Simulation summary

According to transition-state theory on r²SCAN+rVV10, TaCl5 adsorbed on a full inhibitor layer of butanethiol (bound by BuSH → C4H9S* + ½ H2; 6.1 per nm²), less one molecule per cell, on clean W(110) surface (in-plane cell area 1.48 nm², pressure of the gas 10 Pa) (remark: not checked against measurements; it binds more strongly between the inhibitors; rates may be too high at low temperature; the adsorbed precursor is ionized, so this holds only at about one per cell; the reference layer relaxed to a lower form; with estimated vibrations) has a log10 θ_mol,eq (fractional, non-reactive) at 400 °C of -6.2.